Calculated properties

According to RPBE on rescaled rev-vdW-DF2 geometries, substitutional Al at the Mo site 1.1 Å below the Si-terminated (112) surface of tetragonal MoSi2 (remark: the same calculation in rev-vdW-DF2 missed its lab check on pure metals) has an energy to replace one molybdenum atom with aluminum using the elemental solids as reservoirs of 2.55 eV and a segregation energy relative to the equivalent site 5.0 Å below the surface (negative if this site is favored) of -0.23 eV. At the BEEF-vdW on rescaled rev-vdW-DF2 geometries level, substitutional P on the Si site 0.6 Å below the Ni-terminated δ-Ni2Si(100) surface (indices refer to a cell with b < a < c) (remark: the same calculation in rev-vdW-DF2 missed its lab check on pure metals; the clean slab may be magnetic) shows a substitution energy E_sub with PH3 gas minus 3/2 H2 as the P reservoir and solid Si as the Si reservoir of -0.62 eV. At the r2SCAN+rVV10 on rescaled rev-vdW-DF2 geometries level, substitutional As at a top-layer Al site of the Al/Rh-terminated RhAl(110) surface (remark: the same calculation in rev-vdW-DF2 missed its lab check on pure metals) shows a substitution energy E_sub with AsH3 gas minus 3/2 H2 as the As reservoir and solid Al as the Al reservoir of -0.18 eV and a segregation energy relative to the equivalent site 4.3 Å below the surface (negative if this site is favored) of -2.35 eV. According to rev-vdW-DF2, Cu substituting for one Ta atom at a depth of 4.0 Å in Al-terminated Al3Ta(110) (remark: this method missed its lab check on pure metals) has an energy to replace one tantalum atom with copper using the elemental solids as reservoirs of 1.47 eV. According to rev-vdW-DF2, one Pt atom replacing one Al atom 5.8 Å under the Al-terminated (100) face of RuAl (remark: this method missed its lab check on pure metals) has an energy to replace one aluminum atom with platinum using the elemental solids as reservoirs of 1.84 eV. According to r2SCAN+rVV10 on rescaled rev-vdW-DF2 geometries, O in place of one Si atom 4.6 Å below the Si/Ti-terminated C54-TiSi2(131) surface (axes a < b < c, O relaxes off the site) (remark: the same calculation in rev-vdW-DF2 missed its lab check on pure metals) has an E_f(O_Si) referenced to H2O(g) − H2(g) and solid Si of 1.73 eV. According to BEEF-vdW on rescaled rev-vdW-DF2 geometries, one S atom replacing one Si atom 4.5 Å under the Si-terminated (111) face of CoSi2 (remark: the same calculation in rev-vdW-DF2 missed its lab check on pure metals; the thin clean slab is slightly more stable with its upper planes slid) has an E_f(S_Si) referenced to H2S(g) − H2(g) and solid Si of 1.09 eV and a segregation energy relative to the equivalent site 6.1 Å below the surface (negative if this site is favored) of 0.01 eV. At the rev-vdW-DF2 level, Ag in place of one Ni atom 0.7 Å below the Si-terminated NiSi2(111) surface (Ag relaxes off the site) (remark: this method missed its lab check on pure metals) shows an Ag-for-Ni substitutional energy E_subst (reference states: pure solid Ag, pure ferromagnetic solid Ni) of 2.20 eV. At the r2SCAN+rVV10 on rescaled rev-vdW-DF2 geometries level, P_Mo in the outermost atomic layer of Mo(100) (remark: the same calculation in rev-vdW-DF2 missed its lab check on pure metals; metastable, as the impurity lies lower away from the site) shows a substitution energy E_sub with PH3 gas minus 3/2 H2 as the P reservoir and solid Mo as the Mo reservoir of -2.42 eV and a segregation energy relative to the equivalent site 4.6 Å below the surface (negative if this site is favored) of -2.75 eV. At the RPBE on rescaled rev-vdW-DF2 geometries level, Sb in place of one Ir atom in the top plane of the Ir(111) surface (Sb relaxes off the site) (remark: the same calculation in rev-vdW-DF2 missed its lab check on pure metals) shows a substitution energy E_sub with SbH3 gas minus 3/2 H2 as the Sb reservoir and solid Ir as the Ir reservoir of -1.96 eV and a segregation energy relative to the equivalent site 4.4 Å below the surface (negative if this site is favored) of -2.28 eV. At the BEEF-vdW on rescaled rev-vdW-DF2 geometries level, a single germanium atom substituted into the rhodium lattice 5.2 Å beneath the (110) face (remark: the same calculation in rev-vdW-DF2 missed its lab check on pure metals) shows an energy to replace one rhodium atom with germanium using the elemental solids as reservoirs of -0.81 eV. According to BEEF-vdW on rescaled rev-vdW-DF2 geometries, Hf in place of one Si atom 4.2 Å below the Si-terminated MnP-type RhSi(011) surface (axes b < a < c) (remark: the same calculation in rev-vdW-DF2 missed its lab check on pure metals; a whole plane shifted sideways, so it may depend on the slab's size) has an energy to replace one silicon atom with hafnium using the elemental solids as reservoirs of 1.22 eV. At the BEEF-vdW on rescaled rev-vdW-DF2 geometries level, Al in place of one Si atom in the top plane of the Ru/Si-terminated CsCl-type RuSi(110) surface (remark: the same calculation in rev-vdW-DF2 missed its lab check on pure metals) shows an energy to replace one silicon atom with aluminum using the elemental solids as reservoirs of -0.31 eV and a segregation energy relative to the equivalent site 4.2 Å below the surface (negative if this site is favored) of 0.17 eV. According to RPBE on rescaled rev-vdW-DF2 geometries, one titanium atom incorporated on the cobalt sublattice of CoAl at 4.1 Å below the Al/Co-terminated (110) face (remark: the same calculation in rev-vdW-DF2 missed its lab check on pure metals) has a Ti-for-Co substitutional energy E_subst (reference states: pure solid Ti, pure ferromagnetic solid Co) of 1.54 eV. At the rev-vdW-DF2 level, carbon substituted for one titanium atom lying 4.2 Å beneath the aluminum-terminated (110) surface of gamma TiAl (orientation in four-atom-cell notation, C does not stay on the site upon relaxation) (remark: this method missed its lab check on pure metals) shows a formation energy of substitutional C at the Ti site with respect to CH4(g) − 2 H2(g) and Ti(s) of 2.52 eV. According to RPBE on rescaled rev-vdW-DF2 geometries, Si-terminated IrSi(011) with one Si atom in the surface plane replaced by P (indices refer to a cell with b < a < c) (remark: the same calculation in rev-vdW-DF2 missed its lab check on pure metals) has a substitution energy E_sub with PH3 gas minus 3/2 H2 as the P reservoir and solid Si as the Si reservoir of 0.03 eV and a segregation energy relative to the equivalent site 4.5 Å below the surface (negative if this site is favored) of -0.46 eV.